DFT results

Ca4Al2Si2O11 (R-3c) was studied in r²SCAN, where its modulus of rigidity equals 90 GPa and its modulus of elasticity in tension equals 227 GPa.
cubic double perovskite Ba2ZnWO6 was studied in r²SCAN, where its modulus of rigidity equals 62 GPa and its modulus of elasticity in tension equals 162 GPa.
HfW2O8 (C2/c, monoclinic) was studied in r²SCAN, where its modulus of rigidity equals 47 GPa and its modulus of elasticity in tension equals 123 GPa.
Ag6GeO4(SO4) (I4_1/amd, tetragonal) was studied in r²SCAN, where its modulus of rigidity equals 21 GPa and its modulus of elasticity in tension equals 59 GPa.
Y4BSe3 (R-3m, rhombohedral) was studied in r²SCAN, where its modulus of rigidity equals 40 GPa and its modulus of elasticity in tension equals 103 GPa.
Hf5Te4 (I4/m, tetragonal) was studied in r²SCAN, where its modulus of rigidity equals 37 GPa and its modulus of elasticity in tension equals 98 GPa.
Within r²SCAN, GaGeO3 (C2/c, monoclinic) is found to have a modulus of rigidity of 48 GPa and a modulus of elasticity in tension of 126 GPa.
Li2Cu3Si (R-3m) was studied in r²SCAN, where its modulus of rigidity equals 47 GPa and its modulus of elasticity in tension equals 119 GPa.
Mn3PdS6 (R-3, rhombohedral) was studied in r²SCAN, where its modulus of rigidity equals 26 GPa and its modulus of elasticity in tension equals 68 GPa.
Al4SiO8 (C2/m, monoclinic) was studied in r²SCAN, where its modulus of rigidity equals 119 GPa and its modulus of elasticity in tension equals 300 GPa.
Within r²SCAN, Ce2Tc (I4/mmm, tetragonal) is found to have a modulus of rigidity of 28 GPa and a modulus of elasticity in tension of 76 GPa.
Within r²SCAN, BaAl2Ti2O8 (P-3) is found to have a modulus of rigidity of 29 GPa and a modulus of elasticity in tension of 77 GPa.
Within r2SCAN+rVV10, Hg2Cd2ZnSe5 (I-4m2, tetragonal) is found to have a modulus of rigidity of 15 GPa and a modulus of elasticity in tension of 42 GPa.
Within r²SCAN, Gd2SiO5 (C2/c, monoclinic) is found to have a modulus of rigidity of 57 GPa and a modulus of elasticity in tension of 141 GPa.
Within r²SCAN, Ba3AlAs3 (Cmce) is found to have a modulus of rigidity of 20 GPa and a modulus of elasticity in tension of 50 GPa.
Within r²SCAN, Bi2O2(SO3) (P1) is found to have a modulus of rigidity of 32 GPa and a modulus of elasticity in tension of 79 GPa.